Calculated properties

RuIr [I41/amd], Ni substituting for Ir, 1 in 16 by r²SCAN (remark: doubtful) => energy of substitution 0.50 eV
orthorhombic MoRu6Al5(001) slab [#71], 12.7 Å thin film by HSE => D(E) averaged from about 0.2 eV below to about 0.2 eV above E_F 0.382 states/eV per atom
monoclinic ordered AlP0.25As0.25Sb0.5(010) slab [#8], 10.4 Å thin film by MACE-MPA-0 (machine-learned potential) => surface formation energy 0.56 J/m^2
Al2SiO5 [Pnnm], Sb substituting for Si, 1 in 4 by AM05 (remark: doubtful: it includes the strain energy of another functional's geometry) => energy of substitution 7.06 eV